First-principles data

## rhombohedral ordered Mg0.4Cd0.6S in #160, +0.75% biaxial strain in the (0001) plane
r²SCAN results
lowest Γ-point phonon frequency excluding acoustic modes (imaginary reported as negative): 32.04 cm^-1
ε_∞ (isotropic average): 4.712
zero-frequency electronic refractive index (directional average): 2.171
optical birefringence (extraordinary minus ordinary): -0.024

## monoclinic AgBrCl in #11, +2% uniaxial strain along [010]
HSE06+D3(BJ) results
lowest Γ-point phonon frequency excluding acoustic modes (imaginary reported as negative): 29.05 cm^-1